DFT results

* La₆MgNi₂ in Immm: DFT (r2SCAN) ρλ along the worst axis 35.5 ×10⁻¹⁶ Ω m²
* Sc2NbPd9 in P4/mmm: DFT (r2SCAN) ρλ along the worst axis 37.4 ×10⁻¹⁶ Ω m²